Calculations on Ca4Mn3O3(BO3)3(CO3) in P63 with r2SCAN+U yield a first-order pressure coefficient of the electronic gap of 15.4 meV/GPa, a theoretical dE_g/d ln V of -1.74 eV, a theoretical direct-gap volume deformation potential a_V of -2.54 eV, a fractional change in magnetic moment per fractional change in volume of 0.15 and a bulk modulus of elasticity of 113 GPa.

Calculations on CoMnFeO4 in P4122 with r2SCAN+U yield a V/N of 11 Å³ per atom.

Calculations on BiTiSbO6 in P312 with DFT-r2SCAN yield a V/N of 13 Å³ per atom.

With DFT-r2SCAN, we obtain for Mg3RhAg2In3 in P-62m a bulk modulus B_0 of 76 GPa.

Calculations on Ru2PdPt9 in P4/mmm, #123 with DFT-r2SCAN yield a total magnetic moment per atom of 0.0 Bohr magnetons per atom.

With DFT-r2SCAN, we obtain for Sc5Mg2Pd2Pt in P4/mbm, #127 a Sc-3d N(E_F) per eV per Sc atom of 0.91, a Pd-4d N(E_F) per eV per Pd atom of 0.071 and a Pt-5d N(E_F) per eV per Pt atom of 0.14.

With DFT-r2SCAN, we obtain for SmNiZn in P-62m a plasma frequency of 3.62 eV, a √⟨v_F²⟩ of 3.64 ×10⁵ m/s, a ρ_0 × λ of 15.0 ×10⁻¹⁶ Ω m², an ω_p,min of 3.05 eV, an ω_p,max of 4.56 eV and a ρλ product along the best axis of 9.55 ×10⁻¹⁶ Ω m².

With DFT-r2SCAN, we obtain for Rh2ZnAl in Pmma, #51 a Rh–Al nearest-neighbor distance of 2.52 Å and a Rh–Zn nearest-neighbor distance of 2.58 Å.

Calculations on ScIrPtZn in Pmmm, #47 with DFT-r2SCAN yield a mean Bader basin volume V_Bader of Sc of 9.1 Å^3, a mean Bader basin volume V_Bader of Ir of 20.2 Å^3, a mean Bader basin volume V_Bader of Pt of 20.2 Å^3 and a mean Bader basin volume V_Bader of Zn of 11.3 Å^3.

Calculations on Zr3FeRu2 in P4/mmm, #123 with DFT-r2SCAN yield a V_zz at the Fe nucleus of 0.52 ×10²¹ V/m², a quadrupole asymmetry parameter for iron of 0.00, a V_zz at the Ru nucleus of 0.49 ×10²¹ V/m², a quadrupole asymmetry parameter for ruthenium of 0.00, a size of the Ru NMR quadrupolar coupling C_Q of 5.42 MHz and a highest nuclear quadrupole resonance frequency of ruthenium of 1.63 MHz.

Calculations on BaTi4S8 in R-3m, #166 with DFT-r2SCAN yield a V/N of 24 Å³ per atom.

With r2SCAN+rVV10, we obtain for RbAg2IBr6 in P1, #1 a size of the I NMR quadrupolar coupling C_Q of 2416 MHz and a highest nuclear quadrupole resonance frequency of iodine of 723 MHz.

Calculations on the 151Eu Mössbauer resonance in KEuMnH6 in F-43m, #216 with DFT-r2SCAN yield a chemical isomer shift of europium with respect to EuF3 of -11.5 mm/s, an eQV_zz(Eu) of -4.19 mm/s, a V_zz at the Eu nucleus of -3.34 ×10²¹ V/m² and a quadrupole asymmetry parameter for europium of 0.01.

Calculations on Mg3(TeO3)2Cl2 in C2/m with r2SCAN + spin-orbit coupling yield a spin-orbit-induced spin splitting in the valence band of 0.00 meV, a valence-band linear Rashba/Dresselhaus spin-splitting coefficient of 0.00 eV Å, a CB spin splitting of 0.00 meV and a conduction band spin splitting parameter α_c of 0.00 eV Å.

With DFT-HSE06, we obtain for Fr2MnSe2 in Ibam a theoretical band gap of 2.7 eV.

With DFT-HSE06, we obtain for CaNiF5 in C2/c, #15 a theoretical band gap of 3.5 eV.

Calculations on Li2(OH)Cl in Pnma, #62 with DFT-HSE06 yield a theoretical band gap of 6.9 eV.

With r2SCAN+rVV10, we obtain for Pb2PdBr6 in P21/c, #14 an elastic constant C46 of 2.6 GPa.

Calculations on PbNbF6 in C2/m with DFT-r2SCAN yield a formation enthalpy of -3.0 eV atom⁻¹.

Calculations on Sc2Ir2Ga3 in C2/m with DFT-r2SCAN yield a CIELAB lightness L* of 73, a CIELAB red-green coordinate a* of 4, a b* of 0.00 and a CIE 1976 a,b chroma of 4.

Calculations on MgRhSn3 in C2/m, #12 with DFT-r2SCAN yield an average net Bader charge per Mg atom of 1.54 e, an average net Bader charge per Rh atom of -1.49 e and an average net Bader charge per Sn atom of -0.02 e.

With DFT-r2SCAN, we obtain for Zr2VAgN in P4/mmm, #123 a bare intraband plasma frequency ħω_p of 3.12 eV, a smallest principal value of unscreened ħω_p of 2.53 eV, a first (lowest) plasmon energy of 13.27 eV, a fraction of incident sunlight absorbed by an opaque specimen of 47 %, a daylight transmittance of a 10 nm film of 20 % and an energy width ΔE of the hyperbolic window of 0.00 eV.

Calculations on Ba3Pd8Pt in R-3m, #166 with DFT-r2SCAN yield a shear elastic modulus of 30.5 GPa, an elastic modulus of 82.9 GPa, a Poisson's ratio of 0.36, a crystallographic density D_x of 9.92 g/cm^3, a bulk modulus of elasticity of 98.5 GPa and an A^U of 0.41.

Calculations on Sr10Ca in C2/m, #12 with DFT-r2SCAN yield a ρ × λ (worst axis) of 31.9 ×10⁻¹⁶ Ω m² and a spin polarization of the current of 14 %.